formula, symmetry, functional, remark, result
CaIrZn₃, Cmcm, DFT (r2SCAN), -, reflectance (450 nm) 50 %; reflectance (550 nm) 50 %; reflectance (633 nm) 54 %; reflectance (650 nm) 55 %
Pr2Ni2In, P4/mbm, DFT (r2SCAN), "metallic, and in good metals electrons carry most of the heat", electronic thermal conductivity by Wiedemann Franz at 300 K 15 W/(m K); bulk over shear modulus 2.38; longitudinal sound speed 3.85 km/s; transverse sound speed 2.00 km/s; mean sound speed 2.24 km/s; Debye temperature 238 K; minimum lattice thermal conductivity 0.56 W/(m K)
BaCa3Mg4, P4/mmm, DFT (r2SCAN), -, plasma frequency 3.71 eV; rms Fermi velocity 4.62 ×10⁵ m/s; resistivity times mean free path 17.7 ×10⁻¹⁶ Ω m²; lowest plasma frequency 3.69 eV; highest plasma frequency 3.72 eV; resistivity times mean free path along best axis 17.2 ×10⁻¹⁶ Ω m²
SnSb₄O₁₂, I4/mmm, DFT (r2SCAN), -, hole mass (in the ab plane) 5.7 m_e; hole mass (along c) 3.7 m_e
Ag₅Ga₇, C2/m, DFT (r2SCAN), -, resistivity times mean free path along worst axis 19.0 ×10⁻¹⁶ Ω m²
TiMo₅Ge₂, P4̄m2, DFT (r2SCAN), -, elastic constant (C11) 444 GPa; elastic constant (C12) 127 GPa; elastic constant (C13) 133 GPa; elastic constant (C33) 429 GPa; elastic constant (C44) 114 GPa; elastic constant (C66) 108 GPa
Sr2Rh4CuSb3, P-4m2, DFT (r2SCAN), -, volume 20.9 Å³ per atom
beta-Si3N4, P63/m, DFT (r2SCAN), -, distance to the next valence band 0.52 eV
LaRh₂Bi₂, P4/nmm, DFT (r2SCAN), -, "electrons per atom (filled shells, La 5d) 2.0; band centre from the Fermi level (filled shells, La 5d) -2.21 eV; electrons per atom (filled shells, La 4f) 0.2; band centre from the Fermi level (filled shells, La 4f) -1.57 eV; electrons per atom (filled shells, Rh 4d) 8.5; band centre from the Fermi level (filled shells, Rh 4d) -2.37 eV"
Ca8Sb5Te, I-4, r2SCAN+rVV10, -, mean Bader basin volume (Ca) 15.3 Å³; mean Bader basin volume (Sb) 49.8 Å³; mean Bader basin volume (Te) 47.7 Å³
Ca2In2Bi3, C2/m, r2SCAN+rVV10, -, mean Bader basin volume (Ca) 16.3 Å³; mean Bader basin volume (In) 28.9 Å³; mean Bader basin volume (Bi) 46.6 Å³
TiVO4, C2/m, r2SCAN+U, -, effective density of valence states at 300 K 3.4e+20 per cm³; distance to the next valence band of its spin 0.03 eV; distance to the valence top of the other spin 2.05 eV